Calculated properties

Crystal & Symmetry & System & Theory & Remark & Result \\
\hline
In-Ga-Zn oxide (amorphous, 5:1:6 metal atomic ratio) & - & O vacancy (charge +1; the missing O was bonded to 1 In, 1 Ga and 1 Zn; nearest metals Zn at 1.7 Å, Ga at 1.9 Å, In at 2.7 Å, Zn at 3.3 Å and Zn at 3.3 Å) & LAK on r2SCAN geometries & not checked against measurements; a learned potential made the glass; it may ionize in a larger cell; this form is never the stable one in HSE06 & standard deviation of the full EPR spectrum due to In, Ga and H hyperfine splittings 64.4 mT; standard deviation σ of the entire In, Ga and H hyperfine pattern in ESR after removing the nucleus with the largest contribution 14.8 mT; normalized participation ratio of the spin density (~160-atom cell) 0.053 \\
osmium (Os) & P6$_{3}$/mmc & free-standing (0001) nanofilm (thickness 2.38 nm), 11 atomic layers & PBEsol on rescaled r2SCAN geometries & this method missed its lab check on elements' work functions & work function 5.42 eV \\
Cl atom transfer from adsorbed SiHCl$_{3}$ to the Si-terminated CoSi$_{2}$(111) surface, leaving SiHCl$_{2}$* & - & - & rev-vdW-DF2 & this method missed its lab check & activation energy from the adsorbed reactant 1.02 eV; transition-state energy relative to the gas-phase reactant 0.63 eV \\
4H-silicon carbide & - & H$_{\mathrm{C}}$, 4H polytype, quasi-cubic (k) C site, charge +1, H relaxed off the site & PBEsol (partly with r2SCAN force constants) + T-matrix & not checked against measurements; the defect's scattering is probably a little low; a weak resonance can come from the cell's size; from a small supercell, whose images affect the defect strongly; rough, as an atom is too loosely held to be harmonic & ν$_{res}$ for phonon scattering 3.5 THz \\
abstraction reaction WBr₅ + H → WBr₄ + HBr in the gas phase & - & - & PBE0-D3(BJ)//ωB97X-D3(BJ) & the same calculation in ωB97M-V missed its lab check on transition metals' reaction enthalpies; strong spin-orbit coupling is left out & ΔH of reaction at 298 K -173.0 kJ/mol \\
gaseous HfCpBr⁻ & - & doublet, anion of: bromo(cyclopentadienyl)hafnium & ωB97X-D3(BJ) & - & Hirshfeld charge on Hf -0.09 e; Hirshfeld (stockholder) charge of coordinated cyclopentadienyl -0.52 e; Hirshfeld charge on Br -0.40 e; Hirshfeld atomic spin population of hafnium 0.79; Hirshfeld α − β electron population of the cyclopentadienyl ligand 0.21; Hirshfeld atomic spin population of bromine 0.00 \\
ion-pair production in the gas phase (e + Zr(O)H$_{2}$ → ZrH$_{2}$⁺ + O⁻ + e) & - & - & CCSD(T)//ωB97X-D3(BJ) & not checked against measurements; some of this molecule's thresholds have a large triples correction & thermodynamic threshold (T = 0 K) 13.67 eV \\
peroxide defect formed by hole self-trapping (charge state +2) in a-In$_{2}$O$_{3}$ & - & on atoms within a few Å of an O site at the top of the valence band, originally bonded to In at 2.03 Å, In at 2.07 Å, In at 2.07 Å, Fermi level at the conduction band minimum, against the perfect film & DFT (r2SCAN) & a learned potential made the glass; not checked against measurements, and a related check on crystals missed; one site in one model & ΔE$_{f}$ (charge +2) 1.73 eV \\